Task: estimate the r2SCAN result for MgAl2HfN4 (Pc).
Answer: ρ 5.42 g/cc, decomposition energy ΔEd (compound minus competing phases) 105 meV atom⁻¹ and E_coh 5.85 eV/atom

Q: What does r2SCAN+rVV10 give for zinc-blende GaSb (F-43m)?
A: The ρ is 5.58 g/cc, the decomposition energy ΔEd (compound minus competing phases) is -204 meV atom⁻¹ and the E_coh is 3.11 eV/atom.
Experiment gives GaSb (F-43m) a density of 5.61 g/cm³ (300 K) and a cohesive energy of 580 kJ/mol, or 3.01 eV per atom (zinc blende).

Task: estimate the r2SCAN+rVV10 result for hexagonal WRuN2 (P6_3/mmc, No. 194).
Answer: ρ 13.01 g/cc, decomposition energy ΔEd (compound minus competing phases) 534 meV atom⁻¹, E_coh 6.03 eV/atom and Fermi-level density of states 0.44 per eV per atom

Q: What does r2SCAN give for rhombohedral Zr2H3S2 (R-3m, No. 166)?
A: The ρ is 4.28 g/cc, the decomposition energy ΔEd (compound minus competing phases) is 173 meV atom⁻¹, the E_coh is 4.44 eV/atom and the Fermi-level density of states is 0.45 per eV per atom.

Q: What does r2SCAN give for tetragonal RuFeTiSi (P4/nmm, No. 129)?
A: The ρ is 7.86 g/cc, the decomposition energy ΔEd (compound minus competing phases) is 29 meV atom⁻¹ and the E_coh is 5.80 eV/atom.

Q: What does r2SCAN give for Be6Si4CO12 (I-43m)?
A: The ρ is 3.01 g/cc, the decomposition energy ΔEd (compound minus competing phases) is 71 meV atom⁻¹ and the E_coh is 6.32 eV/atom.

Task: estimate the r2SCAN result for rhombohedral AgCrS2 (silver chromium disulfide) (R3m, No. 160).
Answer: ρ 5.08 g/cc, decomposition energy ΔEd (compound minus competing phases) 13 meV atom⁻¹ and E_coh 3.80 eV/atom

Q: What does r2SCAN give for tetragonal In6AuSr (P4/mmm, No. 123)?
A: The ρ is 7.50 g/cc, the decomposition energy ΔEd (compound minus competing phases) is 10 meV atom⁻¹, the E_coh is 2.81 eV/atom and the Fermi-level density of states is 0.32 per eV per atom.

Task: estimate the r2SCAN result for cubic Fe9V7Sb8 (F-43m, No. 216).
Answer: ρ 7.42 g/cc, decomposition energy ΔEd (compound minus competing phases) 98 meV atom⁻¹, E_coh 4.03 eV/atom and Fermi-level density of states 0.66 per eV per atom

Q: What does r2SCAN give for tetragonal AlLiSi2As4 (I-4, No. 82)?
A: The ρ is 3.75 g/cc, the decomposition energy ΔEd (compound minus competing phases) is 17 meV atom⁻¹ and the E_coh is 3.61 eV/atom.

Q: What does r2SCAN give for orthorhombic In2Zn3As2Se2S (Imm2, No. 44)?
A: The ρ is 5.23 g/cc and the E_coh is 2.94 eV/atom.

Task: estimate the r2SCAN result for cubic HfS (hafnium monosulfide) (Fm-3m, No. 225).
Answer: ρ 10.26 g/cc, decomposition energy ΔEd (compound minus competing phases) 445 meV atom⁻¹, E_coh 5.94 eV/atom and Fermi-level density of states 0.58 per eV per atom

Task: estimate the r2SCAN result for cubic Al3As7O18 (P-43n, No. 218).
Answer: ρ 3.63 g/cc, decomposition energy ΔEd (compound minus competing phases) 21 meV atom⁻¹ and E_coh 4.76 eV/atom

Task: estimate the r2SCAN+rVV10 result for orthorhombic Ga2S3 (digallium trisulfide) (Imm2, No. 44).
Answer: ρ 3.65 g/cc, decomposition energy ΔEd (compound minus competing phases) -33 meV atom⁻¹ and E_coh 3.87 eV/atom
In experiments on Ga2S3 (Cc), the density is 3.6 g/cm³ and the cohesive energy is 3.92 eV per atom (heats of formation).

Q: What does r2SCAN give for NaAu2Tl (P63/mmc)?
A: The ρ is 11.50 g/cc, the decomposition energy ΔEd (compound minus competing phases) is 94 meV atom⁻¹, the E_coh is 2.70 eV/atom and the Fermi-level density of states is 0.32 per eV per atom.

Task: estimate the r2SCAN+rVV10 result for hexagonal Al2GaAs3 (P6_3mc, No. 186).
Answer: ρ 4.26 g/cc, decomposition energy ΔEd (compound minus competing phases) 4 meV atom⁻¹ and E_coh 3.83 eV/atom

Q: What does r2SCAN give for δ′-dititanium nitride?
A: The ρ is 4.83 g/cc, the decomposition energy ΔEd (compound minus competing phases) is 16 meV atom⁻¹, the E_coh is 6.16 eV/atom and the Fermi-level density of states is 0.41 per eV per atom.
In experiments on Ti2N (P42/mnm), the density is 4.913 g/cm³ (X-ray density).

Q: What does r2SCAN+rVV10 give for monoclinic Zn3Ge2Te5 (Cm, No. 8)?
A: The ρ is 5.70 g/cc, the decomposition energy ΔEd (compound minus competing phases) is 92 meV atom⁻¹ and the E_coh is 2.81 eV/atom.

Task: estimate the r2SCAN result for trigonal ZrY2Sr6N6 (P-31m, No. 162).
Answer: ρ 4.56 g/cc, decomposition energy ΔEd (compound minus competing phases) 72 meV atom⁻¹, E_coh 4.70 eV/atom and Fermi-level density of states 0.26 per eV per atom

Task: estimate the r2SCAN+rVV10 result for cubic MgBi2Te4 (Fd-3m, No. 227).
Answer: ρ 6.26 g/cc and E_coh 2.84 eV/atom

Q: What does r2SCAN+U give for hexagonal ScMo3O8H (P6_3mc, No. 186)?
A: The ρ is 5.30 g/cc and the decomposition energy ΔEd (compound minus competing phases) is 165 meV atom⁻¹.

Q: What does r2SCAN give for orthorhombic HfPtO4 (Imma, No. 74)?
A: The ρ is 10.45 g/cc and the E_coh is 6.07 eV/atom.

Task: estimate the r2SCAN result for monoclinic Rb3Ca2Mo2O12As (C2/c, No. 15).
Answer: ρ 3.77 g/cc, decomposition energy ΔEd (compound minus competing phases) 13 meV atom⁻¹ and E_coh 5.14 eV/atom

Task: estimate the r2SCAN result for orthorhombic Ga2ZnIr2OsGe2 (Pnn2, No. 34).
Answer: ρ 12.78 g/cc, decomposition energy ΔEd (compound minus competing phases) 51 meV atom⁻¹ and E_coh 4.94 eV/atom

Task: estimate the r2SCAN result for hexagonal Co3MgGe2 (P6/mmm, No. 191).
Answer: ρ 6.95 g/cc, decomposition energy ΔEd (compound minus competing phases) 123 meV atom⁻¹, E_coh 3.95 eV/atom and Fermi-level density of states 0.38 per eV per atom

Q: What does r2SCAN give for cubic Co24Fe5 (I-43m, No. 217)?
A: The ρ is 8.80 g/cc, the decomposition energy ΔEd (compound minus competing phases) is 61 meV atom⁻¹, the E_coh is 4.73 eV/atom and the Fermi-level density of states is 0.93 per eV per atom.

Task: estimate the r2SCAN result for rhombohedral Mo2NbKSi6N12 (R32, No. 155).
Answer: ρ 4.15 g/cc, decomposition energy ΔEd (compound minus competing phases) -31 meV atom⁻¹ and E_coh 5.89 eV/atom

Task: estimate the r2SCAN result for hexagonal Ni2Pr2Ca (P-6m2, No. 187).
Answer: ρ 5.00 g/cc, decomposition energy ΔEd (compound minus competing phases) 3 meV atom⁻¹ and Fermi-level density of states 0.83 per eV per atom

Q: What does r2SCAN give for tetragonal Th2NdAs4 (I-42d, No. 122)?
A: The ρ is 8.55 g/cc, the decomposition energy ΔEd (compound minus competing phases) is 67 meV atom⁻¹ and the Fermi-level density of states is 0.42 per eV per atom.

Q: What does r2SCAN give for triclinic KAsP2O7 (P-1, No. 2) (no spin)?
A: The ρ is 2.68 g/cc and the E_coh is 4.83 eV/atom.

Task: estimate the r2SCAN result for K3Na3MgMn12Ga4As12Te4 (P-3m1).
Answer: ρ 4.42 g/cc, E_coh 3.15 eV/atom and Fermi-level density of states 0.052 per eV per atom

Task: estimate the r2SCAN result for LiMgBi (Cmmm).
Answer: ρ 4.40 g/cc, decomposition energy ΔEd (compound minus competing phases) 238 meV atom⁻¹ and E_coh 2.16 eV/atom